Computed values

r²SCAN+rVV10 run on Cd2OTe (I-42d, #122), (102) surface finished: surface energy = 0.54 J/m2
r2SCAN run on Ge2La3Ni (Pnma, #62) finished: volume = 26.3 Å³/atom
r²SCAN+rVV10 run on Ga2MoO6 (P4_2/mnm, #136) finished: volume = 10.2 Å³/atom
r²SCAN+DMFT at 600 K with U = 3.8 eV and J = 0.2 eV run on pyrochlore Gd2Mo2O7, u: 3.8, j: 0.2, double counting: following, bands: r2scan, kelvin: 600 finished: magnetic ions' share of the states at the poorer edge of the gap by DMFT, taken as 0 if there is no gap or a wide band sets it = 0.00 %
r²SCAN+rVV10 run on I4NaSb (P2/c, #13) finished: volume = 39.1 Å³/atom
the RPA on the bulk modulus (on r²SCAN's orbitals) run on Al2S2Te (I4_1md, #109) finished: bulk modulus by the RPA = 31.5 GPa
r2SCAN run on B2Co2Er (I4/mmm, #139), (105) surface, no spin finished: work function = 3.37 eV
r²SCAN+D4 run on CS2O3F2 (P3121) finished: volume = 13.7 Å³/atom
r²SCAN+rVV10 run on sulvanite copper niobium sulfide (P-43m, #215) finished: net magnetic moment = 0.00 μB/atom
r²SCAN+U run on Co3F4O2 (P2_1/c, #14) finished: computed band gap = 1.40 eV
r2SCAN run on Th2GeN2 (I4/mmm) finished: shear modulus = 25 GPa, Young's modulus = 67 GPa
r2SCAN run on CoMn3 (Cmcm, #63) finished: formation energy = -0.11 eV/atom
r2SCAN run on indium phosphide (InP) finished: formation energy = -0.38 eV/atom; vs measured: formation enthalpy -88.7 kJ/mol (298 K)
r²SCAN linear response, Monte Carlo run on Cu3Au-type MnPt3, transition: Curie finished: Curie temperature by linear response = 330 K; vs measured: Curie temperature 370 K (Cu3Au (L1_2) type, stoichiometric)
DD-r²SCANH run on Na6Ti2O7 (P2/c) finished: computed band gap = 6.93 eV
r2SCAN run on IrZr3 (I-42m, #121), (210) surface finished: work function = 3.74 eV
r2SCAN run on Ni2Sc7Te2 (Imm2, #44) finished: formation energy = -0.69 eV/atom
r²SCAN+rVV10 run on AgInTe4Zn2 (I-4, #82) finished: shear modulus = 19 GPa, Young's modulus = 50 GPa
GW (G0W0 from r²SCAN) run on Al2O9Sc4 (P2_1/c, #14) finished: computed band gap = 7.24 eV
PBEsol+DMFT at 600 K with a fixed double counting, paramagnetic run on CoIn5Tm (P4/mmm, #123) (remark: 4f levels left out; 4f moments left out) finished: paramagnet's gap by DMFT = 0.0 eV, mass enhancement by DMFT = 1.17, electronic heat capacity coefficient γ by DMFT, per formula unit = 6.8 mJ/(mol K²), largest instantaneous local moment along one axis by DMFT = 1.37 μB, paramagnet's largest lasting local moment along one axis by DMFT = 0.14 μB
r2SCAN run on cesium ruthenate (Cs2RuO4) (Pnma, #62) finished: largest atomic moment = 0.79 μB, magnetisation = 0.00 T, lead of parallel spins over the best other order = -2 meV per magnetic atom
r2SCAN run on Mg2N2Sr (P-3m1, #164), (0001) surface finished: surface energy = 1.06 J/m2
r2SCAN run on Co9S8 (Fm-3m) (remark: the magnetic order is undecided) finished: net magnetic moment = 0.00 μB/atom
HSE06 run on AlAs3Ca3 (Pnma, #62) finished: Young's modulus = 78.4 GPa, shear modulus = 32 GPa, bulk modulus = 49 GPa, universal index of elastic anisotropy = 0.11
HSE06 run on β-gallium oxyhydroxide finished: computed least direct gap = 5.21 eV; vs measured: GaO(OH) (α, Pnma): optical gap 5.27 eV (direct allowed transition, sol-gel dip-coated film on quartz, UV-VIS absorption)
diffusion Monte Carlo on cohesion (with LDA's fixed nodes) run on γ-sodium tetrafluoroberyllate finished: cohesive energy by diffusion Monte Carlo = 4.59 eV per atom
r2SCAN run on As12O20Ti (I23, #197) finished: net magnetic moment = 0.00 μB/atom
a photovoltaic cell's simulation (drift-diffusion, with HSE06's gap and AMSET on r²SCAN's bands) run on Al4GaSb5 (Imm2, #44) finished: cell efficiency in sunlight = 12.2 %, fill factor in sunlight = 77 %, short-circuit current per watt in sunlight = 226 mA/W, open-circuit voltage in sunlight = 0.70 V
HSE06 run on AlCdSbTe (R3m, #160) finished: computed least direct gap = 1.70 eV, computed band gap with spin-orbit coupling = 1.44 eV
r2SCAN run on CaIr2Zr2 (I4/mmm, #139), (101) surface finished: surface energy = 1.52 J/m2
HSE06 run on H8Mg3Rb2 (R-3m, #166) finished: computed least direct gap = 4.54 eV
r²SCAN+U run on murdochite-type MnNi6O8 (Fm-3m, #225) finished: bulk modulus = 185 GPa